Simulation summary

delta-WN (P-6m2); PW91+SOC; density of states within about 0.2 eV of the Fermi energy 0.529 states/eV per atom; average Fermi velocity 6.585 10⁵ m/s
cadmium zinc telluride CdZn4Te5 (I-4m2), +1% strain applied along the [001] axis; bond-order (force field); strain energy per atom 0.328 meV/atom; applied uniaxial stress (σ > 0 for tension) 0.372 GPa
La3Ni4Sn4 (Immm); PBE; total magnetic moment per atom 0.0 μ_B/atom
SnSiO4 (Cmmm), strained +4.5% in shear between [001] and [010]; r²SCAN (remark: without LO-TO splitting); highest phonon wavenumber at q = 0 (without LO–TO splitting) 859 cm-1
copper tantalum sulfide CuTaS3 (Amm2); PW91; density of states within about 0.2 eV of the Fermi energy 0.402 states/eV per atom
alpha-V2O5; PBEsol; ΘD (elastic) 426.2 K
cubic perovskite PbTiO3, relaxed from Pm-3m; vdW-DF-C09; bulk modulus 194 GPa; vs measured: PbTiO3 (tetragonal perovskite, P4mm): bulk modulus = 85.7 GPa (X-ray diffraction)
cubic GaN, (001) biaxial strain, ε = +2.4%; GW (G0W0 from PBE); computed Eg 2.6 eV; vs measured: unstrained GaN (zincblende, F-43m): band gap = 3.3 eV (0 K)